First-principles data

Sr₂CuO₂I₂ [I4/mmm] (-2.4% strain along [110], no Poisson relaxation) was studied in PBE+D3(BJ), where its nearest-neighbor distance averaged over all atoms equals 2.535 Å, its shortest center-to-vertex distance in the I coordination polyhedron equals 3.282 Å and its d_max from I to its first coordination shell equals 3.409 Å.
Within PBEsol, Pb₃HfNb₂O₉ [Cmmm] is found to have a formation enthalpy of -2.27 eV/atom.
SnCd₃S₄ [Cmmm] (fixed SnGe₃S₄ cell) was studied in PBEsol, where its calculated E_gap equals 0.00 eV.
Within PBEsol, Hg₃Al₂S₆ [R3] is found to have a formation enthalpy of -0.56 eV/atom.
Ti5W3 [Im-3m] was studied in WC, where its density of states N(E) averaged over approximately E_F ± 0.2 eV equals 1.675 states/eV per atom.
Within PBEsol, Sc2YAl2N5 [R-3m] is found to have a density ρ of 4.724 g/cc, a nearest-neighbor distance averaged over all atoms of 2.172 Å, an a-axis lattice constant of 3.123 Å, a c-axis lattice parameter of 37.80 Å and a ⟨d⟩ from the Y site to its 6 NNs of 2.323 Å.
Cs2TlNiF6 [Fm-3m] was studied in PET-OMat-S (machine-learned potential), where its average volume per atom equals 18.3 A^3/atom.
zinc-blende BeSe [F-43m] was studied in PBEsol, where its bulk modulus B equals 80 GPa. Experimentally, it has a bulk modulus of 92.2 GPa.